Within r2SCAN meta-GGA, KNaPdSe2 (space group Cmc21) is found to have a hole mass (harmonic mean over directions) of 1.750 m_e. L21 NbRu$_2$Al was studied in SG4, where its density of states within about 0.4 eV of the Fermi level equals 0.124 states/eV per atom. Within MACE-MPA-0 (machine-learned potential), monoclinic KYSiSe$_3$S (space group P2$_1$, #4) is found to have a bulk modulus of 21 GPa. Within HSE06 hybrid DFT, monoclinic AcLaTl$_2$Se$_4$ (space group P2/m, #10) is found to have a mean distance from Se to its 6 nearest neighbours of 3.236 Å. I substituting for Te (site 1 of 3) in Zr5Te6 (space group P-3m1) (1 in 18) was studied in DFT (PBEsol), where its density of states within about 0.4 eV of the Fermi level equals 0.614 states/eV per atom. Within r2SCAN meta-GGA, the (10$\bar{1}$1) face of rhombohedral BaMg$_2$Ag$_2$Ga$_2$ (space group R$\bar{3}$m, #166) (11.6 Å thick film) is found to have a surface energy of 0.97 J/m². The (001) surface of RhAsS (space group P213) (8.6 Å film) was studied in HSE06 hybrid DFT, where its theoretical smallest direct gap equals 0.835 eV. Within DD-r²SCANH, a neutral selenium interstitial in triclinic Pb$_3$Cd$_3$S$_5$Se (space group P1, #1) (cell size N$_{atoms}$ = 24) is found to have a theoretical widest gap near the Fermi level of 1.645 eV and a theoretical gap between filled and empty levels of 1.645 eV.